First-principles data

Q: What does LDA on r2SCAN+rVV10 geometries give for an MFM capacitor at V = 0 (film: Pca21 Hf0.5Zr0.5O2 (001), both electrodes: W (110)) (8 cation planes thick, ordered alloy, bcc W strained to fit the film, abrupt single-domain model, polarization counted from cubic fluorite, with Ta in place of all the outermost cations and 1/2 O added for each outermost cation at its top interface) (remark: not checked against measurements; such voltages were far off in lab checks, mostly with the wrong sign)?
A: The built-in bias Vbi (TE minus BE electron barrier, D = 0) is -0.05 V.

Task: estimate the r²SCAN result for an O vacancy with added H near the interface of amorphous La2O3 on amorphous SiO2 (1.6 Å into the amorphous SiO2 from interface 1) (remark: one site in one model; the passivant doesn't stay bonded at the defect; the defect moves or rebonds away from this site; its depth differs with its charge; this method missed its lab check).
Answer: O-H bond length, charge state +3 0.983 angstrom, ν̃_harm(O-H), charge state +3 3362 1/cm, O-H stretching-mode wavenumber including anharmonicity, charge state +3 3084 1/cm, harmonic O–D stretching frequency, charge state +3 2448 1/cm and anharmonic stretch wavenumber of the O-D bond, charge +3 2301 1/cm

Task: estimate the r²SCAN result for a Ga atom (bonded to 5 O at 1.81 to 2.02 Å) in amorphous phase of In-Ga-Zn-O with 2:3:1 cation stoichiometry (defect-free, quenched sample 3) (remark: such values missed their lab check; a learned potential made the glass).
Answer: C_Q(⁷¹Ga) -12.1 MHz and EFG asymmetry parameter η 0.62

Q: What does G0W0@ωB97X-D3(BJ)//ωB97X-D3(BJ) give for gaseous HfCl4(C2H4) (name: tetrachloro(ethylene)hafnium) (remark: not checked against measurements)?
A: The vertical ionization energy from occupied level 1 (counted from the HOMO, degenerate levels as one) is 11.1 eV, the vertical ionization energy from occupied level 2 (counted from the HOMO, degenerate levels as one) is 11.6 eV, the vertical ionization energy from occupied level 3 (counted from the HOMO, degenerate levels as one) is 11.9 eV, the vertical ionization energy from occupied level 4 (counted from the HOMO, degenerate levels as one) is 12.5 eV, the vertical ionization energy from occupied level 5 (counted from the HOMO, degenerate levels as one) is 12.8 eV and the vertical ionization energy from occupied level 6 (counted from the HOMO, degenerate levels as one) is 13.2 eV.

Task: estimate the ωB97M-V//ωB97X-D3(BJ) result for the gas-phase dissociative electron ionization of WCl5(py) with loss of Cl⁺, leaving neutral WCl4(py) and 2 outgoing electrons (py: pyridine) (remark: not checked against measurements).
Answer: reaction threshold energy from thermochemistry at 0 K 15.61 eV

Task: estimate the r2SCAN+rVV10 result for one CO2 molecule in borosilicate glass (Si30B8O72 model, Si:B = 15:4) (at one cell's lowest site, centred 2.96 Å from the nearest atom of the undisturbed glass, closest contact O to B 2.79 Å, at rest) (remark: the glass is a bond-switching model).
Answer: overall charge on the molecule by Bader partitioning -0.01 e, maximum bond length in the molecule 1.169 angstrom, largest single-atom displacement of the glass network 0.05 angstrom and strain energy stored in the glass 0.02 eV

Task: estimate the PBEsol ΔSCF on r2SCAN geometries result for the vacancy–Be complex (VN–BeB) in c-boron nitride (charge +2, atom: N with 3 B at 1.52 to 1.57 Å and 1 Be at 1.58 Å, 1.6 Å from the defect) (remark: such values missed their lab check).
Answer: change in nitrogen 1s binding energy from its perfect-crystal value 0.33 eV

Task: estimate the CCSD(T)//ωB97X-D3(BJ) result for the gas-phase dissociative ionization e⁻ + SbMe2(NEtMe) → SbMe2 + NEtMe⁺ (rearranged) + 2 e⁻ (remark: not checked against measurements).
Answer: reaction threshold energy from thermochemistry at 0 K 7.50 eV

Q: What does PBEsol on HSE06 geometries give for a Ge dangling bond (backed by three Ge) with N in place of the Ge (charge 0; 1.1 Å into the Ge from the interface; nearest its centre are N at 0.0 Å, Ge at 1.9 Å and Ge at 1.9 Å) in a stack of Al2O3/Ge(001) stack (remark: atoms' shifts narrowly missed their lab check; one small model of the interface)?
A: The defect-induced Ge 2p XPS binding energy shift in the initial-state approximation, averaged over the 2 atoms forming the lower-valued of 2 sets located 4.0 Å from the center of the defect is -0.01 eV and the defect-induced Ge 2p BE shift without final-state effects (one atom 4.0 Å from the defect center, higher signed value of the 2 site types there) is 0.02 eV.

Task: estimate the HISS + transition-state theory with a kT/h prefactor result for a Si dangling bond (backed by two Si and one Ge, a model of the Pb1 centre) near the interface of SiO2 on strained Si0.5Ge0.5(001), lattice-matched in-plane to Si (1.0 Å into the Si0.5Ge0.5 from interface 1, total charge -1, reaction: Si-H → bare Si + H in a nearby bond) (remark: one path at one site in one model; the bonds that change differ from those named; the same calculation in HSE06 missed its lab check).
Answer: log10 k_−1 (k_−1 in s⁻¹, reverse step, ZPE-corrected) at 125 °C 9.4 and log10 k_−1 (k_−1 in s⁻¹, reverse step, ZPE-corrected) at 400 °C 11.1

Q: What does PBEsol at r2SCAN's lattice give for the Mn–B complex (Mn(i)–B(Si)) in elemental silicon (Si) (charge 0, Cs but nearly C3v symmetry)?
A: The average B–Si bond length (4 bonds of the defect B, 64-site supercell, single k-point) is 2.114 angstrom.

Task: estimate the GGA-PBEsol result for rock salt GaN with Be on 8.33% of the cation sites and Zr on 8.33% of the cation sites (stress-free, one quasi-random Ga40Be4Zr4N48 cell) (remark: not checked against measurements).
Answer: unit-cell parameter a 4.259 angstrom

Task: estimate the PBEsol ΔSCF on r2SCAN geometries result for the Zr–Y complex (ZrAl–YAl) in aluminium nitride (AlN) (charge +1, atom: N with 2 Al at 1.87 to 1.88 Å, 1 Zr at 2.03 Å and 1 Y at 2.19 Å, 2.0 Å from the defect) (remark: such values missed their lab check).
Answer: change in nitrogen 1s binding energy from its perfect-crystal value 0.27 eV

Task: estimate the r²SCAN result for a Fe-for-Si substitution (FeSi) in 4H-carborundum (on the hexagonal site of Si, net spin 3 μB at charge +1 and 4 μB at charge 0) (remark: the spin is unsure; this method missed its lab check).
Answer: transition level ε(0/1+) measured from the VBM 0.41 eV and transition level ε(0/1+) measured down from the CBM 2.20 eV

Task: estimate the ωB97M-V//ωB97X-D3(BJ) result for the gas-phase dissociation Fe(C6H6)(C4H6) → Fe(C6H6) + 1,3-C4H6 (ligand: butadiene) (remark: not checked against measurements; the double hybrid and the other functionals disagree; spin-contaminated).
Answer: D_0 2.10 eV

Task: estimate the r²SCAN result for interstitial B at the Σ5 (210)[001] symmetric tilt grain boundary in fluorite NiSi2 (one solute atom per 1.30 nm²) (remark: not checked against measurements; may depend strongly on the coverage; the cut leaves faces that lie above the crystal's plain ones).
Answer: solute-induced change in the work of separation per solute atom in the Rice-Wang model, lowest-energy site on either fracture surface (negative = embrittling) -0.04 eV and segregation-induced change in ideal work of fracture per unit area, solute at its most stable site on either fracture surface 0.00 J/m^2